Compound & Case & Theory & Remark & Result \\
\hline
bare (110) surface of rutile SnO$_2$ & surface Sn atom (bonded to 5 O, and to Cl of the adsorbate; 1.3 Å below the adsorbate-free surface's top heavy atom; one of 2 alike) beside the adsorbed product of the step MoO2Cl2 → MoO2Cl* + Cl*, at a coverage of 0.78/nm² & r²SCAN ΔSCF on r²SCAN+rVV10 geometries & its lab check passed, but had no case like this; its calibration, in a metal, may not carry over; the product may have lower forms & tin 3d5/2 ionisation energy referred to the adsorbate-free surface's vacuum level after calibration against a single measured line 493.20 eV \\
α-cristobalite SiO$_2$(101) with 4.9 Q³ silanols/nm² & Sn atom (in a molecule with no bond to the surface; bonded to 4 N) of intact adsorbed Sn(NMe2)4, at a coverage of 0.61/nm² & r²SCAN ΔSCF on r²SCAN+rVV10 geometries & its lab check passed, but had no case like this; its calibration, in a metal, may not carry over & tin 3d5/2 ionisation energy referred to the adsorbate-free surface's vacuum level after calibration against a single measured line 492.76 eV \\
bare Cu(111) & Sn atom (in ClSn; bonded to Cl, and to 3 Cu of the surface) of reacted SnCl4 (split into Cl2Sn (on Cu) and 2 × Cl (on Cu)), coverage 1.14 per nm² & RPBE ΔSCF on r²SCAN+rVV10 geometries & its lab check passed, but had no case like this; its calibration, in a metal, may not carry over; other products may be lower & Sn 3d5/2 binding energy (referenced to the Fermi level, calibrated to one measured line) 485.61 eV \\
gaseous tetrakis(tert-butoxo)tin (Sn(OtBu)4) & Sn atom (bonded to 4 O), isolated-molecule calculation & r²SCAN ΔSCF on r²SCAN+rVV10 geometries & its calibration, in a metal, may not carry over & Sn 3d5/2 binding energy (referenced to the vacuum level, calibrated to one measured line) 492.20 eV \\
a-Si$_3$N$_4$ with 4.3 NH$_2$/nm² and 4.3 NH/nm² & Sn atom (bonded to 4 N, and to N of the surface) of intact adsorbed Sn(NMe2)4, at a coverage of 0.86/nm² & PBEsol ΔSCF on r²SCAN+rVV10 geometries & its lab check passed, but had no case like this; one small patch, and a learned potential made the glass; the surface is metastable, as it has a lower form; partly dissociated, with a bond stretched by over 18%; its calibration, in a metal, may not carry over; a bond of the surface opens; less sure, as electrons probably drifted into a level that the hole pulls down & tin 3d5/2 ionisation energy referred to the adsorbate-free surface's vacuum level after calibration against a single measured line 490.72 eV \\
clean Si-Co-Si trilayer-terminated CoSi$_2$(111) & Sn atom (bonded to 4 N, and to Co and Si of the surface) of intact adsorbed Sn(NMe2)4, at a coverage of 0.91/nm² & RPBE ΔSCF on r²SCAN+rVV10 geometries & its lab check passed, but had no case like this; partly dissociated, with a bond stretched by over 18%; its calibration, in a metal, may not carry over; at best metastable, as a reacted form is lower & Sn 3d5/2 binding energy (referenced to the Fermi level, calibrated to one measured line) 486.04 eV \\
gaseous tin tetrafluoride (SnF4) & Sn atom (bonded to 4 F), isolated molecule & PBEsol ΔSCF on r²SCAN+rVV10 geometries & its calibration, in a metal, may not carry over & Sn 3d5/2 binding energy (referenced to the vacuum level, calibrated to one measured line) 495.88 eV \\
Ru(0001)-p(2×2)-O (θ = 1/4, hcp sites) & Sn atom (bonded to 4 N, and to 2 Ru of the surface) of intact adsorbed Sn(NMe2)4, at a coverage of 0.99/nm² & RPBE ΔSCF on r²SCAN+rVV10 geometries & its lab check passed, but had no case like this; its calibration, in a metal, may not carry over; at best metastable, as a reacted form is lower; a bond of the surface opens & Sn 3d5/2 binding energy (referenced to the Fermi level, calibrated to one measured line) 485.04 eV \\
gaseous tetramethyltin (SnMe4) & Sn atom (bonded to 4 C), isolated-molecule calculation & RPBE ΔSCF on r²SCAN+rVV10 geometries & its calibration, in a metal, may not carry over & Sn 3d5/2 binding energy (referenced to the vacuum level, calibrated to one measured line) 491.12 eV \\
clean Si(100)-p(2×2) with buckled dimers & Sn atom (in Cl2Sn; bonded to 2 Cl, and to Si of the surface) of reacted SnCl4 (split into Cl2Sn (on Si) and 2 × Cl (on Si)), at a coverage of 0.85/nm² & PBEsol ΔSCF on r²SCAN+rVV10 geometries & its lab check passed, but had no case like this; its calibration, in a metal, may not carry over; other products may be lower; less sure, as electrons probably drifted into a level that the hole pulls down & tin 3d5/2 ionisation energy referred to the adsorbate-free surface's vacuum level after calibration against a single measured line 491.53 eV \\
clean RuAl(110) slab & Sn atom (in C6H18N3Sn; bonded to 3 N, and to Ru of the surface) of reacted Sn(NMe2)4 (split into C6H18N3Sn (on Al and Ru) and C2H6N (on Al and Ru)), at a coverage of 1.00/nm² & PBEsol ΔSCF on r²SCAN+rVV10 geometries & its lab check passed, but had no case like this; its calibration, in a metal, may not carry over; other products may be lower & Sn 3d5/2 binding energy (referenced to the Fermi level, calibrated to one measured line) 485.22 eV \\
pristine (010) facet of Pnma NiSi (smallest lattice constant b) & Sn atom (bonded to 4 Cl, and to Si of the surface) of intact adsorbed SnCl4, at a coverage of 0.89/nm² & RPBE ΔSCF on r²SCAN+rVV10 geometries & its lab check passed, but had no case like this; the thin slab distorts; the surface is metastable, as it has a lower form; partly dissociated, with a bond stretched by over 18%; its calibration, in a metal, may not carry over; at best metastable, as a reacted form is lower & Sn 3d5/2 binding energy (referenced to the Fermi level, calibrated to one measured line) 486.33 eV \\
all-amorphous Al$_2$O$_3$-on-InGaZnO$_4$ stack & added Sn atom (bonded to 5 O at 1.97 to 2.11 Å; 1.0 Å into the amorphous InGaZnO4 from the interface) at Sn on Ga's site with added H (charge +2; 0.5 Å into the amorphous InGaZnO4 from the interface) in a stack & PBEsol ΔSCF on HSE06 geometries & atoms' shifts narrowly missed their lab check; one small model of the interface; includes a wider rearrangement of the stack; atoms move off their sites & binding energy (BE) of tin 3d5/2 electrons referred to the top of the valence band of amorphous InGaZnO$_4$, calibrated using one measured line 485.54 eV \\
amorphous SiO2 on rutile SnO2(101) & mean line of the regular Sn atoms inside the rutile SnO2 in a stack & PBEsol ΔSCF on HSE06 geometries & one small model of the interface & core-level Sn 3d5/2 binding energy (from the valence band maximum of rutile SnO2, calibrated to one measured line) 484.79 eV \\
all-amorphous Al$_2$O$_3$-on-InGaZn$_4$O$_7$ stack & added Sn atom (bonded to 5 O at 1.97 to 2.12 Å; 2.3 Å into the amorphous InGaZn4O7 from the interface) at Sn on Zn's site with added H (charge +3; 3.3 Å into the amorphous InGaZn4O7 from the interface) in a stack & HSE06 ΔSCF & atoms' shifts narrowly missed their lab check; one small model of the interface & binding energy (BE) of tin 3d5/2 electrons referred to the top of the valence band of amorphous InGaZn$_4$O$_7$, calibrated using one measured line 485.68 eV \\
gaseous tin tetrachloride (SnCl4) & Sn atom (bonded to 4 Cl), isolated-molecule calculation & RPBE ΔSCF on r²SCAN+rVV10 geometries & its calibration, in a metal, may not carry over & Sn 3d5/2 binding energy (referenced to the vacuum level, calibrated to one measured line) 494.67 eV \\
gaseous tin tetraiodide (SnI4) & Sn atom (bonded to 4 I), isolated molecule & RPBE ΔSCF on r²SCAN+rVV10 geometries & its calibration, in a metal, may not carry over & Sn 3d5/2 binding energy (referenced to the vacuum level, calibrated to one measured line) 493.54 eV \\
gaseous bis(acetylacetonato)tin (Sn(acac)2) & Sn atom (bonded to 4 O), isolated-molecule calculation & HSE06 ΔSCF on r²SCAN+rVV10 geometries & its calibration, in a metal, may not carry over & Sn 3d5/2 binding energy (referenced to the vacuum level, calibrated to one measured line) 492.02 eV \\
adsorbate-free Mo(110) & Sn atom (bonded to 4 N, and to 2 Mo of the surface) of intact adsorbed Sn(NMe2)4, at a coverage of 0.89/nm² & r²SCAN ΔSCF on r²SCAN+rVV10 geometries & its lab check passed, but had no case like this; its calibration, in a metal, may not carry over; at best metastable, as a reacted form is lower & Sn 3d5/2 binding energy (referenced to the Fermi level, calibrated to one measured line) 485.49 eV \\
hydroxylated α-Al2O3(0001), with 15.3 bridging OH per nm² & Sn atom (bonded to 4 F, and to 2 O of the surface) of intact adsorbed SnF4, coverage 0.73 per nm² & PBEsol ΔSCF on r²SCAN+rVV10 geometries & its lab check passed, but had no case like this; its calibration, in a metal, may not carry over; at best metastable, as a reacted form is lower; a bond of the surface opens & tin 3d5/2 ionisation energy referred to the adsorbate-free surface's vacuum level after calibration against a single measured line 490.95 eV \\
gaseous bis(1-dimethylamino-2-methyl-2-propoxo)tin (Sn(dmamp)2) & Sn atom (bonded to 2 O and 2 N), isolated molecule & HSE06 ΔSCF on r²SCAN+rVV10 geometries & its calibration, in a metal, may not carry over & Sn 3d5/2 binding energy (referenced to the vacuum level, calibrated to one measured line) 490.80 eV \\